Simulation summary

Q: What does rev-vdW-DF2 give for the clean MgO(100) surface with an adsorbed In_4 cluster (best structure from the search, no reaction with the substrate) (remark: the same calculation in r2SCAN+rVV10 missed its lab check)?
A: The binding energy per atom against isolated adatoms (positive if bound) is 1.06 eV, the energy to detach one atom as an isolated adatom is 1.98 eV, the binding energy per atom against free atoms (positive if bound) is 1.77 eV and the energy to split into adsorbed clusters of 2 and 2 atoms is 1.88 eV.

Q: What does LAK on r²SCAN geometries give for an O atom (bonded to 2 In and 1 Ga; 3.95 Å from the defect) at interstitial H (charge -1; as H on metal; nearest metals Zn at 1.7 Å, In at 1.8 Å, Zn at 2.9 Å, Ga at 3.2 Å and In at 3.4 Å) in amorphous InGaZnO4 (cooled at 270 K/ps) (remark: such values missed their lab check; a learned potential made the glass; usually not the lowest form at this charge; includes a lasting rearrangement of the glass)?
A: The quadrupole coupling C_Q of ¹⁷O is 4.40 MHz.

Task: estimate the r²SCAN ΔSCF on r²SCAN+rVV10 geometries result for a C atom (in C4H10AlO; bonded to H, O and 2 C) of reacted AlMe2(OiPr) (split into C4H10AlO (on Al and Ru) and CH3 (on Ru)) on clean RuAl(110) surface (surface coverage 1.00 nm⁻²) (remark: not checked against measurements; other products may be lower).
Answer: core-level C 1s binding-energy shift (relative to C bonded to H, O and 2 C in gaseous AlMe2(OiPr), after adding the adsorbate-free surface's work function) -0.50 eV, initial-state part of the C 1s shift (relative to C bonded to H, O and 2 C in gaseous AlMe2(OiPr), after adding the adsorbate-free surface's work function) 1.58 eV and final-state (screening) part of the C 1s shift (relative to C bonded to H, O and 2 C in gaseous AlMe2(OiPr), after adding the adsorbate-free surface's work function) -2.08 eV

Task: estimate the r²SCAN+rVV10 result for the reaction H(g) + NH2* → NH* + H2(g) (abstraction by a radical) at a surface Si atom on otherwise H-covered (112̄0) surface of 4H-SiC (neighbouring C atom carrying H, lateral cell area 1.07 nm²).
Answer: Bader charge of the reacting N atom at the transition state -1.30 e